{"formula": "O vacancy near the amorphous Y2O3/amorphous SiO2 interface", "case": "at a depth of 3.7 Å in amorphous Y2O3 from interface 1, 3-fold coordinated by Y", "xc": "TASK", "remark": "one site in one model; the same calculation in HSE06 missed its lab check", "transition level above valence band of amorphous Y2O3 (+1/0) [eV]": 3.88}